Calculated properties

Within DFT (r2SCAN), brittle cleavage on a (100) plane containing an interstitial hydrogen layer in cubic Ir [Fm$\bar{3}$m] (Γ_H = 13.54 nm⁻² (1 per primitive 2D cell), cell charge q = 0, cleavage between atomic planes spaced by 1.92 Å, pre-cleavage state with H in the host) is found to have a H Bader charge of -0.15 e, a closest H-Ir contact of 1.824 Å and an out-of-plane expansion at the sheet of 0.44 Å.

Interstitial H in NiAl [Pm-3m] (CsCl type structure, 108-site supercell) was studied in DFT (r2SCAN) (remark: the lone H has another site of nearly the same energy), where its H Bader charge equals -0.62 e, its closest H-Ni contact equals 1.58 Å, its nearest-neighbour coordination of hydrogen equals 2, its relaxation volume equals 3.2 Å^3, its lowest principal component of the defect's elastic dipole equals 3.4 eV and its intermediate principal component of the force-dipole tensor equals 3.4 eV.

an O vacancy filled by one H in amorphous In-Ga-Mg oxide, In:Ga:Mg atomic ratio 1:1:1 (charge state 0, H–In bond lengths 1.88, 2.14 and 2.24 Å, nearest H–O distance 2.76 Å) was studied in DFT (r2SCAN) (remark: a learned potential made the glass), where its net Bader charge of H equals -0.44 e.